Computed values

## monoclinic As1 Ca3 P1 in P2_1/c, hole-type charge carriers
r2SCAN+SOC results
remark: The undoped crystal's own electrons and holes change the coefficient by 10 μV/K or more up to 10¹⁸ per cm³ at 900 K, and the second set's often at heavier doping and lower temperature too. Those values hang on the gap, and on giving electrons and holes the same relaxation time. r2SCAN usually makes a gap too narrow. HSE06 gives these bands a gap of 1.48 eV
peak thermoelectric power factor per relaxation time at 300 K: 8.4 ×10¹⁰ W/(m K² s)
peak thermoelectric power factor per relaxation time at 600 K: 24 ×10¹⁰ W/(m K² s)
peak thermoelectric power factor per relaxation time at 900 K: 34 ×10¹⁰ W/(m K² s)

## Rh3Pb2Se2 in R-3m
PBEsol+SOC results
plasma frequency along the a axis: 2.9 eV
plasma energy along the c axis: 2.5 eV